DFT results

[harmonic transition-state theory on RPBE//rev-vdW-DF2] the reaction Al(N(CH3)2)3Cl* → Al(N(CH3)2)2Cl* + N(CH3)2* on Al-terminated Ni2Al3(10-11): decadic logarithm of the forward rate coefficient in s⁻¹ at 200 °C = 8.4, decadic logarithm of the forward rate coefficient in s⁻¹ at 300 °C = 9.3, decadic logarithm of the forward rate coefficient in s⁻¹ at 400 °C = 9.9, log10 k_b (s⁻¹ per site, unit coverages) at 300 °C = -4.0